We ran r²SCAN+rVV10 on HBr on a-SiO$_{2}$ with 4.1 F per nm² (molecular adsorption, coverage 0.69 nm⁻²) (remark: one small patch, and a learned potential made the glass; the surface is metastable, as it has a lower form) and found that its closest nonbonded contact between adsorbate Br and surface O is 3.19 Å and its largest change in Br-H bond length on adsorption is 0.005 Å.